monoclinic zirconium(IV) oxide, lanthanum substitutional on zirconium, charge +2, spin 3/2, about C1 symmetry, nucleus: Zr with 7 O at 2.01 to 2.35 Å, 6.66 Å from the atom with the most spin / HSE06 (remark: a lower, rearranged state exists; the isotropic part is numerically unsure by about 3 MHz; the isotropic part lacks core polarization) / zirconium-91 principal hyperfine coupling (smallest in magnitude) 4.20 MHz / intermediate-magnitude principal value of the ⁹¹Zr hyperfine tensor 5.25 MHz / largest-magnitude principal value of the ⁹¹Zr hyperfine tensor 5.76 MHz